RPBE//r2SCAN+rVV10 gives the removal of one surface atom as LaCl3(g) on surface-hydroxylated hexagonal La2O3(0001) with a rearranged, OH-bearing structure, after replacement of 5.0 × 10¹⁴ OH/cm² with Cl (lateral cell area of 1.20 nm²) (remark: not checked against measurements; a rebuilt layer, which a real surface needn't reach; an upper bound) a lowest removal energy found among the sites, with any ligands supplied by the surface of 3.86 eV. r2SCAN + T-matrix and Boltzmann transport predicts that a Nb-on-Ga substitution in GaInO4Zn (space group R3m) (ordered model, q = +2, n_def = 1×10²⁰ cm⁻³, T = 300 K, BTE-RTA without phonon-carrier scattering) (remark: this method missed its lab check on dopants that give free carriers; the defect's scattering is probably a little low; the real, disordered material conducts heat much less well) has a frequency up to which the spectral thermal conductivity integrates to 50% of κ_lat of 1.6 THz and a phonon mean-free-path threshold below which 50% of heat conduction occurs of 230 nm. scalar-relativistic MP2 predicts that an isolated pair of neutral Y and Mo atoms (lowest electronic state found, relative to the separate atoms) (remark: not checked against measurements) has an interaction potential at an internuclear distance of 0.9 Å of 309.7 eV, an interaction potential at an internuclear distance of 1 Å of 191.8 eV, an interaction potential at an internuclear distance of 1.1 Å of 118.8 eV, an interaction potential at an internuclear distance of 1.2 Å of 73.65 eV, an interaction potential at an internuclear distance of 1.3 Å of 44.79 eV and an interaction potential at an internuclear distance of 1.4 Å of 26.22 eV. HSE06 ΔSCF on r2SCAN geometries gives a metal with a share of the trapped electrons at an O vacancy (charge 0) in In2O3 in the amorphous state (remark: not checked against measurements; a learned potential made the glass; most sites may ionize in a larger cell; some sites aren't minima in HSE06; some sites include a lasting rearrangement of the glass) a ΔEB(In 3d) relative to the In average in the defect-free film (mean of 21 sites where the atom is In) of -0.33 eV, a minimum In 3d core-level binding-energy shift over 21 In sites (relative to the In mean in the defect-free film) of -0.98 eV, an In 3d BE shift vs. the defect-free film's In mean (highest of 21 sites occupied by In) of 0.18 eV, an intersite spread in the chemical shift of the In 3d photoelectron binding energy (1σ, restricted to the 21 sites where that atom is In) of 0.25 eV, a ΔEB(In 3d) relative to the In average in the defect-free film (mean of the 4 sites coordinated to 3 O) of -0.53 eV and a ΔEB(In 3d) relative to the In average in the defect-free film (mean of the 11 sites coordinated to 4 O) of -0.30 eV.